* HgNa₂Se₄Sn (I4̄2m): LDA cell volume per atom 23.6 Å³ per atom
* Y2Ru2O7 (Fd-3m): r²SCAN magnetic moment 0.36 μ_B/atom
* Pd2Cu13 (P-1), +3% biaxial strain in the (001) plane: PET-OMat-S (machine-learned potential) cell volume per atom 12.6 Å³ per atom
* CsNaTeSe (P3m1): sX-LDA cell volume per atom 37.3 Å³ per atom